* the gas-phase dissociative electron attachment e⁻ + HOCH2CH2OH → HOCHCH2OH + H⁻, parent molecule: ethylene glycol: B2GP-PLYP-D3(BJ)//ωB97X-D3(BJ) (remark: not checked against measurements) thermochemical reaction threshold ΔE(0 K) 3.40 eV
* electron-induced dipolar dissociation of gaseous SF3Br into Br⁻ and SF3⁺: ωB97M-V//ωB97X-D3(BJ) (remark: not checked against measurements) thermochemical reaction threshold ΔE(0 K) 6.78 eV
* the gas-phase dissociative electron attachment e⁻ + WF5(OSiMe3) → WF4(OSiMe3)⁻ + F: ωB97M-V//ωB97X-D3(BJ) (remark: not checked against measurements; a ground state's spin is unsure) thermochemical reaction threshold ΔE(0 K) 3.07 eV
* the gas-phase dissociative electron attachment e⁻ + GaCl2(AsH3) → GaCl(AsH3)⁻ + Cl: CCSD(T)//ωB97X-D3(BJ) (remark: not checked against measurements) thermochemical reaction threshold ΔE(0 K) 1.95 eV
* the gas-phase dissociative ionization e⁻ + CoCl2(AsH3) → CoCl2 + AsH3⁺ + 2 e⁻: CCSD(T)//ωB97X-D3(BJ) (remark: not checked against measurements) thermochemical reaction threshold ΔE(0 K) 10.21 eV
* electron-induced dipolar dissociation of gaseous SnF2Br into Br⁻ and SnF2⁺: ωB97M-V//ωB97X-D3(BJ) (remark: not checked against measurements) thermochemical reaction threshold ΔE(0 K) 8.82 eV
* gas-phase ion-pair formation e⁻ + InCp → In⁺ + Cp⁻ + e⁻: PBE0-D3(BJ)//ωB97X-D3(BJ) (remark: not checked against measurements) thermochemical reaction threshold ΔE(0 K) 7.22 eV
* electron-induced dipolar dissociation of gaseous GeH(NH2)2 into H⁻ and Ge(NH2)2⁺: B2GP-PLYP-D3(BJ)//ωB97X-D3(BJ) (remark: not checked against measurements) thermochemical reaction threshold ΔE(0 K) 9.25 eV
* electron-induced dipolar dissociation of gaseous TeCl4 into Cl⁻ and TeCl3⁺: CCSD(T)//ωB97X-D3(BJ) (remark: not checked against measurements) thermochemical reaction threshold ΔE(0 K) 6.69 eV
* the gas-phase dissociative electron attachment e⁻ + SnCl3(NH2) → SnCl2(NH2)⁻ + Cl: B2GP-PLYP-D3(BJ)//ωB97X-D3(BJ) (remark: not checked against measurements) thermochemical reaction threshold ΔE(0 K) 0.11 eV
* electron-attachment-induced cleavage of vapor-phase La(SiH3)Cl2 into neutral La(SiH3)Cl and the atomic chlorine anion: r2SCAN-D4//ωB97X-D3(BJ) (remark: not checked against measurements) thermochemical reaction threshold ΔE(0 K) 1.69 eV
* gas-phase dissociative ionization e⁻ + SiH3(OEt) → SiH2(OEt)⁺ + H + 2 e⁻: ωB97M-V//ωB97X-D3(BJ) (remark: not checked against measurements) thermochemical reaction threshold ΔE(0 K) 10.72 eV
* reaction Se(NH2)(g) + e⁻ → Se⁺(g) + NH2⁻(g) + e⁻: r2SCAN-D4//ωB97X-D3(BJ) (remark: not checked against measurements) thermochemical reaction threshold ΔE(0 K) 11.98 eV
* the gas-phase dissociative electron attachment e⁻ + CCl2 → CCl⁻ + Cl: B2GP-PLYP-D3(BJ)//ωB97X-D3(BJ) (remark: not checked against measurements) thermochemical reaction threshold ΔE(0 K) 2.03 eV
* electron-induced dipolar dissociation of gaseous HCO into H⁻ and CO⁺: ωB97M-V//ωB97X-D3(BJ) (remark: not checked against measurements) thermochemical reaction threshold ΔE(0 K) 14.07 eV
* electron-attachment-induced cleavage of vapor-phase TeBr(NH2) into neutral Te(NH2) and the atomic bromine anion: CCSD(T)//ωB97X-D3(BJ) (remark: not checked against measurements) thermochemical reaction threshold ΔE(0 K) -1.01 eV
* dissociative electron attachment to gas-phase (LiBr)2 yielding LiBr⁻ and LiBr: PBE0-D3(BJ)//ωB97X-D3(BJ) (remark: not checked against measurements) thermochemical reaction threshold ΔE(0 K) 1.34 eV
* gas-phase dissociative ionization e⁻ + SiMe3(NMe2) → SiMe3⁺ + NMe2 + 2 e⁻: ωB97M-V//ωB97X-D3(BJ) (remark: not checked against measurements) thermochemical reaction threshold ΔE(0 K) 10.18 eV
* gas-phase DI channel e⁻ + GeO2 → 2e⁻ + GeO⁺ + O: r2SCAN-D4//ωB97X-D3(BJ) (remark: not checked against measurements) thermochemical reaction threshold ΔE(0 K) 14.03 eV
* electron-attachment-induced cleavage of vapor-phase BH2(NCO) into neutral BH(NCO) and the atomic hydrogen anion: r2SCAN-D4//ωB97X-D3(BJ) (remark: not checked against measurements) thermochemical reaction threshold ΔE(0 K) 3.43 eV
* electron-attachment-induced cleavage of vapor-phase MoF4 into neutral MoF3 and the atomic fluorine anion: PBE0-D3(BJ)//ωB97X-D3(BJ) (remark: not checked against measurements) thermochemical reaction threshold ΔE(0 K) 1.22 eV
* gas-phase dissociative ionization e⁻ + ScCl2(OEt) → ScCl(OEt)⁺ + Cl + 2 e⁻: ωB97M-V//ωB97X-D3(BJ) (remark: not checked against measurements) thermochemical reaction threshold ΔE(0 K) 11.52 eV
* dissociative attachment process e + SiCl3(NSi2H6) → Cl + SiCl2(NSi2H6)⁻ in the gas phase: CCSD(T)//ωB97X-D3(BJ) (remark: not checked against measurements) thermochemical reaction threshold ΔE(0 K) 2.13 eV
* gas-phase ion-pair formation e⁻ + MgH(iPr) → Mg(iPr)⁺ + H⁻ + e⁻: ωB97M-V//ωB97X-D3(BJ) (remark: not checked against measurements) thermochemical reaction threshold ΔE(0 K) 8.46 eV
* gas-phase dissociative electron attachment e⁻ + MoO2(OMe) → MoO(OMe) + O⁻: ωB97M-V//ωB97X-D3(BJ) (remark: not checked against measurements) thermochemical reaction threshold ΔE(0 K) 4.70 eV
* gas-phase ion-pair formation e⁻ + GaMe2Cl → GaMe2⁺ + Cl⁻ + e⁻: B2GP-PLYP-D3(BJ)//ωB97X-D3(BJ) (remark: not checked against measurements) thermochemical reaction threshold ΔE(0 K) 7.07 eV
* the gas-phase dissociative ionization e⁻ + TiF4(NCMe) → TiF3(NCMe)⁺ + F + 2 e⁻, NCMe: acetonitrile: PBE0-D3(BJ)//ωB97X-D3(BJ) (remark: not checked against measurements) thermochemical reaction threshold ΔE(0 K) 12.06 eV
* the gas-phase dissociative electron attachment e⁻ + SiH3(vinyl) → SiH2(vinyl) + H⁻: PBE0-D3(BJ)//ωB97X-D3(BJ) (remark: not checked against measurements) thermochemical reaction threshold ΔE(0 K) 3.03 eV
* F⁺ fragment ion production via e⁻ + RuOF2 → RuOF + F⁺ + 2e⁻ in the gas phase: B2GP-PLYP-D3(BJ)//ωB97X-D3(BJ) (remark: not checked against measurements; a ground state's spin is unsure; spin-contaminated) thermochemical reaction threshold ΔE(0 K) 21.65 eV
* electron-induced dipolar dissociation (DD) of an isolated AsH molecule into As⁺ and H⁻: CCSD(T)//ωB97X-D3(BJ) (remark: not checked against measurements; an atom's spin-orbit lowering may be too small) thermochemical reaction threshold ΔE(0 K) 11.76 eV
* the gas-phase ion-pair formation e⁻ + Hf(SiH3)(OMe)3 → Hf(OMe)3⁺ + SiH3⁻ + e⁻: B2GP-PLYP-D3(BJ)//ωB97X-D3(BJ) (remark: not checked against measurements) thermochemical reaction threshold ΔE(0 K) 7.61 eV
* the gas-phase dissociative electron attachment e⁻ + Ta(NtBu)(NH2)3 → Ta(NH2)3⁻ + NtBu: r2SCAN-D4//ωB97X-D3(BJ) (remark: not checked against measurements) thermochemical reaction threshold ΔE(0 K) 6.09 eV